DFT results

We ran r²SCAN on r²SCAN+rVV10 geometries on a surface O atom (bonded to Si, and to Zr of the adsorbate; 0.3 Å below the adsorbate-free surface's top heavy atom) beside the adsorbed product of the step O-Zr(NMe2)3* + NH3 → O-Zr(NH2)(NMe2)2* + HNMe2 (earlier: Zr(NMe2)4 binds at O-H and loses NMe2 as HNMe2) on α-cristobalite SiO2 (101) with silanol number α_OH = 4.9 nm⁻² (single silanols) (coverage 0.61 per nm²) (remark: the product may have lower forms) and found that its Bader effective charge of oxygen in the ground state is -1.50 e and its Bader charge of O with the core hole (hole charge included) is -0.85 e.